According to PBEsol, the (001) face of triclinic Pd7Cu4In intermetallic in P-1 (13.2 Å thick) has a surface energy γ of 1.7 J m⁻².
At the r2SCAN+rVV10 level, a sheet of trigonal SnGeTe3 in P-31m (2 ML) shows a density of states within about 0.2 eV of the Fermi energy of 0.383 states/eV per atom.
At the r2SCAN+rVV10 level, neutral tantalum on the niobium site (TaNb) in tetragonal TaNbCo3Al3 intermetallic in P4mm (vs. pure elements, 32 atoms/cell) (remark: doubtful: it includes the strain energy of another functional's geometry) shows a formation energy E_f of 0.2 eV.
At the PET-OMAD-S (machine-learned potential) level, the monoclinic ordered Ga1.5Al0.5NAs(010) surface in Cm (7.1 Å thick) shows a surface energy γ of 0.1 J m⁻².